Computed values

Formula	Case	Functional	Remark	Result
bare Ru(0001) surface	reaction C2H3O2* → C2H3O* + O* at a full inhibitor layer of acetic acid (bound by AcOH → C2H3O2* + ½ H2; 7.6 per nm²), in-plane cell area 1.57 nm²	optB88-vdW//r²SCAN+rVV10	r2SCAN+rVV10 missed its lab check on layers' densities and losses; other bonds change too	activation barrier 2.79 eV
bare Pt(111)	reaction MoCl5 → MoCl4* + Cl*, 1.07 nm² cell	r²SCAN+rVV10	this method missed its lab check on barriers; includes a change of the surface's moments; its electronic state is in doubt	activation barrier (from the adsorbed state) 0.18 eV
(0001)-oriented β-Si₃N₄ covered by NH₂ and NH species at respective areal densities of 6.0 and 6.0 per nm²	etch step (*N)2(*NH)Si(OH) + HF(g) → (*N)2SiF(OH)···*NH2 (HF adding across the Si-N back bond (to *NH)), A_cell = 1.50 nm²	HSE06-D3(BJ)//r²SCAN+rVV10 with a CCSD(T) cluster correction	r2SCAN+rVV10 missed its lab check on barriers; a higher saddle may lie on the way	activation barrier (from the adsorbed state) 1.44 eV; transition-state energy (relative to the separated reactants) 0.83 eV; reverse barrier 0.28 eV
Si(111) with a monolayer of H (one on each outermost Si atom)	etch step (*Si)SiHCl2 + HF(g) + H2O(g) → *SiH + H2O(g) + SiHCl2F(g) (HF breaking the last Si-Si back bond, with H2O as the proton's relay), A_cell = 1.15 nm²	rev-vdW-DF2//r²SCAN+rVV10	r2SCAN+rVV10 missed its lab check on barriers; a lower path may exist	activation barrier (from the adsorbed state) 1.91 eV; transition-state energy (relative to the separated reactants) 1.14 eV; reverse barrier (from the adsorbed products) 2.52 eV
otherwise H-covered Si(001) with a (2×1) reconstruction	reaction SiH2Cl* + H* → SiH2* + HCl(g) (elimination from an adsorbed fragment; the group's Cl leaves with the other site's H, and its Si atom bonds to that site) at neighbouring atoms of two dimers in one row (Ge-SiH2Cl and Ge-H), in-plane supercell area 2.36 nm²	rev-vdW-DF2//r²SCAN+rVV10	not checked against measurements	activation barrier (from the start of the path) 2.43 eV; reverse barrier (from the adsorbed products) 0.91 eV
chlorinated monoclinic HfO₂(1̄11) at 2.3 terminal plus 6.9 bridging Cl per nm²	etch step *HfCl3 + HCl(g) → *HfCl3-Cl + H (on 1 O) (HCl splitting its H-Cl bond), 1.31 nm² slab cell	rev-vdW-DF2//r²SCAN+rVV10	not checked against measurements; includes the strain of a crowded layer	activation barrier (from the adsorbed state) 1.43 eV; transition-state energy (relative to the separated reactants) 1.17 eV; reverse barrier 0.22 eV; overall barrier (largest rise from any state to a later one) 1.43 eV
amorphous SiO2 with 4.1 OH per nm²	reaction C11H19O2* + H2O → Hthd + OH* at a full inhibitor layer of 2,2,6,6-tetramethyl-3,5-heptanedione (enol) (bound by Hthd + OH* → C11H19O2* + H2O; 1.4 per nm²), 1.45 nm² cell	rev-vdW-DF2//r²SCAN+rVV10	r2SCAN+rVV10 missed its lab check on layers' densities and losses; one patch of a glass that a learned potential made; the reference surface relaxed to a lower form; the slab has a lower form	activation barrier (from the adsorbed state) 1.16 eV; transition-state energy (relative to the separated reactants) 0.76 eV; reaction energy (from the separated reactants to the adsorbed products) -0.24 eV; reaction energy (from the separated reactants to the separated products) 0.30 eV; desorption energy of the gaseous product 0.54 eV
amorphous Al₂O₃ surface bearing 7.2 OH groups per nm²	reaction CHO2* + H2 → HCOOH + H* at a full inhibitor layer of HCOOH (bound by HCOOH + OH* → CHO2* + H2O; 4.5 per nm²), in-plane cell area 1.11 nm²	r²SCAN+rVV10	this method missed its lab check on layers' densities and losses; one patch of a glass that a learned potential made; the slab has a lower form	activation barrier (from the adsorbed state) 1.52 eV; transition-state energy (relative to the separated reactants) 1.44 eV; reaction energy (from the separated reactants to the adsorbed products) 1.25 eV; reaction energy (from the separated reactants to the separated products) 2.28 eV; desorption energy of the gaseous product 1.03 eV